{"compound": "B2 CoGa", "space_group": "Pm-3m", "system": "+6.75% shear strain between [001] and [110]", "method": "optB88-vdW", "minimum optical phonon frequency ω_min at the Γ point (imaginary modes negative) [cm⁻¹]": 185.9}